Computed values

ZnCdCuF6 (#163) by r2SCAN => calculated bandgap 1.14 eV
C18H16F4N2 (#2) by r²SCAN+rVV10 => ΔE_hull 304 meV per atom, cohesive energy Ec 4.95 eV/atom, theoretical density 1.48 g/cc